MgSi23 (space group Pm-3n) was studied in r²SCAN, where its average phonon frequency equals 309 1/cm, its Debye temperature θ_D from the average phonon frequency equals 593 K, its max. phononic bandgap width equals 0 1/cm, its vibrational energy at 0 K equals 57.5 meV per atom and its constant-volume specific heat capacity at 298 K equals 0.728 kJ/(kg K).
Within r2SCAN+rVV10, GaSe2 (space group P-1) (at 300 K) is found to have a median heat-carrier speed in the least thermally conductive direction of 0.87 km s⁻¹ and a median lifetime of heat-carrying phonons along the direction of lowest thermal conductivity of 24 ps.